Simulation summary

Q: What does RPBE//r2SCAN+rVV10 give for the reaction O-H* + BF3 → O-BF2* + HF (first ligand exchange) on low-cristobalite SiO2(101) carrying 4.9 single (Q³) SiOH groups per 100 Å² (in-plane supercell area of 1.63 nm²) (remark: r2SCAN+rVV10 missed its lab check on barriers)?
A: The activation barrier (from the adsorbed state) is 0.80 eV, the transition-state energy (relative to the separated reactants) is 0.71 eV, the reverse barrier (from the adsorbed products) is 0.80 eV and the overall barrier (largest rise from any state to a later one, desorption included) is 0.80 eV.